Calculated properties

Formula; Space group; Case; Theory; Result; measured
Am2O2(SO4); C2/c; -; r2SCAN; "PDOS(EF) of americium 6d orbitals per eV per atom of Am 0.021; PDOS(EF) of americium 5f orbitals per eV per atom of Am 0.47; PDOS(EF) of sulfur 3p orbitals per eV per atom of S 0.002; PDOS(EF) of oxygen 2p orbitals per eV per atom of O 0.019"; -
RhPdGe2; Pmc21; -; r2SCAN; "average partial charge on rhodium by Bader partitioning -0.43 e; average partial charge on palladium by Bader partitioning -0.37 e; average partial charge on germanium by Bader partitioning 0.40 e"; -
La2RuAgN; P4/mmm; -; r2SCAN; "imaginary dielectric function ε2 (interband only) at 3 eV 7.6; imaginary dielectric function ε2 (interband only) at 5 eV 7.0"; -
Nb2WMn; P4/mmm; -; r2SCAN; "real permittivity ε′ at 633 nm -6.4; dielectric loss factor ε″ at 633 nm wavelength 29"; -
In2SiF6; Fm-3m; -; r2SCAN; atomic volume 16.7 Å³ per atom; -
Au2SnBi; R-3m; -; r2SCAN; "real permittivity ε′ at 633 nm -28; dielectric loss factor ε″ at 633 nm wavelength 23"; -
Ce3TiSb5; P63/mcm; -; r2SCAN+rVV10; "mean atoms-in-molecules (AIM) basin volume for Ce 21.8 Å3; mean atoms-in-molecules (AIM) basin volume for Ti 12.1 Å3; mean atoms-in-molecules (AIM) basin volume for Sb 32.4 Å3"; -
EuCO3; Pnma; -; r2SCAN; "∂Eg/∂p -61.1 meV/GPa; theoretical bandgap volume deformation potential αV 3.85 eV; theoretical V(∂Eg^dir/∂V) 3.85 eV; relative change in magnetic moment per unit volumetric strain, (dM/M)/(dV/V) 0.00; bulk modulus −V(∂P/∂V) 63.0 GPa"; -
MgPdGa4; Cmcm; -; r2SCAN; "bare plasma frequency ωpl 5.61 eV; Fermi velocity vF (rms) 8.43 ×10⁵ m/s; bulk resistivity × electron mean free path 14.1 ×10⁻¹⁶ Ω m²; ωp,min 4.73 eV; maximum Drude plasma frequency 6.44 eV; product of bulk resistivity and mean free path (ρ0λ) along the optimal axis 11.5 ×10⁻¹⁶ Ω m²"; -
CuMg30TiO32; P4/mmm; -; r2SCAN+U; formation energy per atom -2.97 eV per atom; -
Ag3CuF8; R-3m; -; r2SCAN; atomic volume 12.6 Å³ per atom; -
Sr2Pd4Bi3Sb; P-4m2; -; r2SCAN+rVV10; "PDOS(EF) of strontium 4d orbitals per eV per atom of Sr 0.37; PDOS(EF) of palladium 4d orbitals per eV per atom of Pd 0.28; PDOS(EF) of bismuth 6s orbitals per eV per atom of Bi 0.032; PDOS(EF) of bismuth 6p orbitals per eV per atom of Bi 0.56; PDOS(EF) of antimony 5s orbitals per eV per atom of Sb 0.095; PDOS(EF) of antimony 5p orbitals per eV per atom of Sb 0.29"; -
Sc3FeCo2; P4/mmm; -; r2SCAN; formation energy per atom -0.17 eV per atom; -
Rb2In2B2P4O16(OH)2; P-1; -; r2SCAN; "elastic tensor component C24 -4.9 GPa; elastic tensor component C25 2.6 GPa; elastic tensor component C26 -4.7 GPa; elastic tensor component C34 -15.8 GPa; elastic tensor component C35 10.0 GPa; elastic tensor component C36 -11.7 GPa"; -
rock-salt SrS; -; -; r2SCAN+rVV10; formation energy per atom -2.49 eV per atom; formation enthalpy = -452.3 kJ/mol (298 K)
ScAgSn; P63mc; Mössbauer hyperfine parameters of 119Sn; r2SCAN; "isomeric shift of Sn referred to CaSnO3 or SnO2 1.66 mm/s; nuclear quadrupole splitting of Sn -0.50 mm/s; electric field gradient Vzz at Sn 6.06 ×10²¹ V/m²; electric field gradient asymmetry η at the tin nucleus 0.00"; -
C20H10Cl2N2O2; P-1; -; r2SCAN+rVV10 shifted to the HSE06 gap; "long-wavelength index of refraction 2.09; high-frequency dielectric constant ε∞ 4.38; real part of the complex refractive index at 589 nm 2.77; birefringence Δn at long wavelengths 0.866; 589 nm birefringence 2.031; energy at which direct absorption first reaches 1 per micrometre 2.02 eV"; -
Ba3CaU2O9; P-3m1; -; r2SCAN+U; CBM effective mass 4.00 m_e; -
CaIrGe2; Cmcm; -; r2SCAN; theoretical band-gap energy (incl. SOC) 0.00 eV; -
Ba2Zn3Al5; Ibam; -; r2SCAN; "real permittivity ε′ at 633 nm -0.99; dielectric loss factor ε″ at 633 nm wavelength 22"; -
Ba2SbO4; I4/mmm; -; r2SCAN; "mean atoms-in-molecules (AIM) basin volume for Ba 24.4 Å3; mean atoms-in-molecules (AIM) basin volume for Sb 11.6 Å3; mean atoms-in-molecules (AIM) basin volume for O 15.1 Å3"; -
Cs2PuCl4; I4/mmm; -; r2SCAN+U; "energy above the hull (EAH) 17 meV atom⁻¹; D_calc 3.95 g/cm³"; -
IrCu7Zn3; Cm; -; r2SCAN; worst-axis ρ0λ 22.2 ×10⁻¹⁶ Ω m²; -
SrEuAu2Sb2; P-3m1; -; r2SCAN+rVV10; "bare plasma frequency ωpl 1.34 eV; Fermi velocity vF (rms) 4.10 ×10⁵ m/s; bulk resistivity × electron mean free path 126 ×10⁻¹⁶ Ω m²; ωp,min 0.38 eV; maximum Drude plasma frequency 1.62 eV; product of bulk resistivity and mean free path (ρ0λ) along the optimal axis 86.6 ×10⁻¹⁶ Ω m²"; -